Simulation summary

compound, symmetry, system, theory, electron effective mass [electron masses]
BaMgPH, #156, -, LDA, 0.34
Ag2ScAlO4, P2/m, 1 + 1 superlattice, HSE06, 0.55
Mg2Zn2SSe3, Cm, -, r2SCAN, 0.17
NiPtO4, #164, (1+1) SL, EV93, 1.30